DFT results

Task: estimate the r2SCAN result for Ba2TiSnSe6 (Fm-3m).
Answer: heat of formation -1.31 eV atom⁻¹

Q: What does PET-OMat-S (machine-learned potential) give for Ir2 Pt1 Rh1 (Pmm2, orthorhombic)?
A: The G_VRH is 149.3 GPa, the E_Hill is 381.4 GPa, the VRH Poisson's ratio is 0.278, the speed of sound (longitudinal, polycrystalline) is 5.005 km s⁻¹, the polycrystalline shear wave velocity is 2.778 km s⁻¹ and the ΘD (elastic) is 376.5 K.

Q: What does N12 give for Cd3 Hg2 S4 Te1 (Imm2, orthorhombic) (at 1 GPa)?
A: The volume per atom is 26.5 Å³/atom.

Task: estimate the PET-OMat-S (machine-learned potential) result for N1 Si1 (Pnnm, orthorhombic).
Answer: volume per atom 12.7 Å³/atom

Task: estimate the PBEsol result for Cd2 In1 Li1 S2 Se2 (Fmm2, orthorhombic).
Answer: orientationally averaged effective hole mass (harmonic average) 0.376 m_e, G_VRH 15.48 GPa, E_Hill 41.57 GPa, VRH Poisson's ratio 0.343 and speed of sound (longitudinal, polycrystalline) 3.716 km s⁻¹

Task: estimate the r2SCAN result for Pt2 V1 (Cmcm, orthorhombic).
Answer: lowest zone-centre optic mode frequency (negative when imaginary) 65.10 cm⁻¹

Task: estimate the LDA result for Ti2Si (Immm) (remark: doubtful: it includes the strain energy of another functional's geometry).
Answer: heat of formation -0.57 eV atom⁻¹

Task: estimate the LDA result for zinc blende BeS (F4̄3m, cubic) (at 4.5 GPa).
Answer: ε∞ (isotropic average) 5.492, mean long-wavelength refractive index 2.343 and birefringence n∥ − n⊥ relative to the optic axis 0.000